Compound, Symmetry, System, Functional, Remark, Result
rhombohedral Al6Ge5, R-3c, "substitutional C impurity at the Al site, with 2.78% carbon", HSE06 hybrid DFT, -, calculated widest gap near the Fermi level 0.218 eV; calculated gap between filled and empty levels 0.000 eV
YBiO4, C2/c, "(010) surface, 5.5 Å film", HSE06 hybrid DFT, -, surface energy 1.18 J/m²
AlB2, -, "slab cut parallel to the (11-20) plane, thickness ~8 Å, Cd replacing the outermost Al atoms", r2SCAN meta-GGA, -, work function 4.34 eV
monoclinic In2SnGeTe4, P2/m, -, r2SCAN meta-GGA, -, lattice constant a 7.579 Å; lattice constant b 4.398 Å; lattice constant c 7.586 Å
monoclinic Rb2Ba3Cu2Sb2S10, C2/m, "neutral H interstitial defect, 38-atom supercell, elemental reference states", HSE06 hybrid DFT, doubtful: it includes the strain energy of another functional's geometry, formation energy 1.06 eV
Bi4Ge3O12, I-43d, -, DFT (PBEsol), -, formation energy -1.53 eV per atom
triclinic Pd13Sn2, P-1, "(100) surface, thickness t = 9.0 Å", DFT (PBEsol), -, work function 4.87 eV
trigonal CsCdBiBr6, P312, "(11-20) surface, thickness t = 3.6 Å", HSE06 hybrid DFT, -, calculated smallest direct gap 3.558 eV